First-principles data

* elemental silver (No. 225), point defect Ti$_{\mathrm{Ag}}$: RPBE on r2SCAN geometries atomic magnetic moment of titanium 1.22 μB